orthorhombic K2O [Pnma, No. 62] by DFT-r2SCAN → theoretical density 2.629 g/cm³, nearest-neighbor distance averaged over all atoms 2.669 angstrom, lattice parameter a 6.829 angstrom, lattice constant b 4.293 angstrom, avg. 1NN shell distance (K site) 2.730 angstrom; vs lab value: K2O (CaF2 type, Fm-3m): density 2.32 g/cm³
monoclinic ScZnCuSe3 [Cm, No. 8] by DFT-r2SCAN → theoretical density 4.782 g/cm³, nearest-neighbor distance averaged over all atoms 2.450 angstrom, lattice parameter a 13.40 angstrom, lattice constant b 4.097 angstrom, lattice parameter c 5.729 angstrom, cell angle beta (conventional cell) 114.9 °
tetragonal Zn2Rh4TiGe [P4/mmm, No. 123] by DFT-r2SCAN → theoretical density 10.12 g/cm³, nearest-neighbor distance averaged over all atoms 2.592 angstrom, lattice parameter a 4.211 angstrom, lattice parameter c 6.134 angstrom, average Ge-site bond length (8 nearest neighbors) 2.579 angstrom
orthorhombic Au3Ca2Si [Pmm2, No. 25] by DFT-r2SCAN → theoretical density 8.879 g/cm³, nearest-neighbor distance averaged over all atoms 2.726 angstrom, lattice parameter a 3.708 angstrom, lattice constant b 4.502 angstrom, lattice parameter c 7.833 angstrom, average Ca-site bond length (12 nearest neighbors) 3.203 angstrom
Ti2ZrMoN4 [P-6m2] by DFT-r2SCAN → theoretical density 6.736 g/cm³, nearest-neighbor distance averaged over all atoms 2.164 angstrom, lattice parameter a 2.962 angstrom, lattice parameter c 10.99 angstrom, average Zr-site bond length (6 nearest neighbors) 2.302 angstrom
rhombohedral BeMn3Ta2 [R-3m, No. 166] by DFT-r2SCAN → theoretical density 11.90 g/cm³, nearest-neighbor distance averaged over all atoms 2.492 angstrom, lattice parameter a 4.702 angstrom, lattice parameter c 11.71 angstrom, average Mn-site bond length (6 nearest neighbors) 2.360 angstrom
rhombohedral Al3Sc [R-3m, No. 166] by DFT-r2SCAN → theoretical density 3.052 g/cm³, nearest-neighbor distance averaged over all atoms 2.814 angstrom, lattice parameter a 5.838 angstrom, lattice parameter c 20.89 angstrom, average Sc-site bond length (12 nearest neighbors) 2.912 angstrom; vs lab value: Al3Sc (Pm-3m): density 3.032 g/cm³ (X-ray density)
tetragonal ordered Si0.5Ge0.5O2 [I4_1/a, No. 88] by r2SCAN+D3(BJ) → theoretical density 4.165 g/cm³, nearest-neighbor distance averaged over all atoms 1.661 angstrom, lattice parameter a 4.127 angstrom, lattice parameter c 15.42 angstrom, average O-site bond length (2 nearest neighbors) 1.702 angstrom